Calculated properties

Crystal & Space group & System & Functional & Remark & Result & experiment \\
\hline
K$_3$InSb$_2$ & Ibam & (121) face & r²SCAN+rVV10 & - & specific surface energy 0.3 J/m2 & - \\
Zr$_5$NiSb$_3$ & P6$_3$/mcm & - & r2SCAN meta-GGA & - & formation energy from the elements -0.8 eV per atom & - \\
HoMgGe & P-62m & - & r2SCAN meta-GGA & 4f moments left out & magnetization M 0.3 μB/atom & - \\
ZrVC2 & R-3m & (10-14) surface & r2SCAN meta-GGA & - & specific surface energy 1.4 J/m2 & - \\
LiRuGe$_4$ & I4/mcm & - & r2SCAN meta-GGA & - & calculated energy band gap 0.0 eV & - \\
LaMnC & P4$_2$/nnm & - & r²SCAN+rVV10 & - & magnetization M 0.0 μB/atom & - \\
Nb3GaSi & Cmmm & (221) surface & r2SCAN meta-GGA & - & specific surface energy 2.4 J/m2 & - \\
ScHf2Sb & Cmcm & (010) surface & r2SCAN meta-GGA & - & ΔE_O* (r2SCAN) -1.774 eV & - \\
TlAg$_7$Al$_8$S$_{16}$ & P1 & ISPIN = 1 & r2SCAN meta-GGA & - & mean atomic volume 22 Å3/atom & - \\
Sc$_4$TaN$_5$ & I4/m & neutral missing nitrogen atom, in the nitrogen-rich limit & r2SCAN meta-GGA & - & E$_f$ 4.2 eV & - \\
Cd4BeTe5 & R3m & - & r²SCAN+rVV10 & - & shear modulus μ 15 GPa; modulus of elasticity 40 GPa & - \\
LiMgPt$_2$Al$_2$ & P-3m1 & (10-10) face & r2SCAN meta-GGA & - & E$_{vac}$ − E$_F$ 3.0 eV & - \\
InVCl$_3$ & P6$_3$cm & (11-20) face & r²SCAN+rVV10 & - & specific surface energy 0.2 J/m2 & - \\
Ag$_2$HgSnTeS$_3$ & Cm & hydrogen interstitial defect & r²SCAN+rVV10, against HSE06's band edges & - & H⁺ interstitial formation energy at the valence band edge 0.51 eV & - \\
UN & R-3m & - & r2SCAN meta-GGA & - & K$_0$ 189 GPa & UN (Fm-3m): bulk modulus 200 GPa \\
Fe21Al2B6 & Fm-3m & interstitial Cl & r2SCAN meta-GGA & - & binding energy for single-Cl insertion -3.23 eV; effective volume of one added chlorine atom 15.2 Å^3; total magnetic moment of the cell with one extra Cl atom relative to the pristine cell 1.35 μ_B & - \\